First-principles data

Task: estimate the PBEsol on rescaled r2SCAN geometries result for a freestanding 1.86-nm-thick (101)-oriented thin film of Ru$_{2}$Al$_{3}$ (I4/mmm) (31 atomic layers, symmetric Al termination, as-cut d$_{12}$ = 0.58 Å to the subsurface Al layer) (remark: this method missed its lab check on elements' work functions).
Answer: WF 4.04 eV

Q: What does r2SCAN on rescaled PBEsol geometries give for a freestanding 1.1-nm-thick (110)-oriented thin film of Ni (Fm$\bar{3}$m) (number of atomic layers N = 9) (remark: this method missed its lab check on elements' work functions)?
A: The WF is 4.28 eV.

Q: What does r2SCAN+rVV10 give for initially bare Rh(111), after adsorbing 5.4 S per nm² (0.75 nm² cell) (remark: r2SCAN+rVV10's magnetism here may be an artefact; this method missed its lab check on level shifts)?
A: The work function (WF) is 5.32 eV and the ΔΦ relative to the unmodified surface is 0.08 eV.

Q: What does RPBE//r2SCAN+rVV10 give for initially unpassivated ZrN(100) with oxygen adsorbed to an areal density of 7.2 atoms/nm² (A = 0.84 nm² per surface cell) (remark: a rebuilt layer, which a real surface needn't reach; the slab may be too thin)?
A: The work function (WF) is 3.84 eV and the ΔΦ relative to the unmodified surface is 1.71 eV.